DFT results

trigonal Mg₃Zn₂ (P3̄m1) / PBEsol / room-temperature resistivity: 8.6 μΩ·cm
In (I4/mmm), +1.6% uniaxial strain along [110], other dimensions held / PBEsol / room-temperature resistivity: 8.0 μΩ·cm; vs experiment: unstrained In (body-centred tetragonal, I4/mmm): resistivity 8.37 μΩ cm (293 K)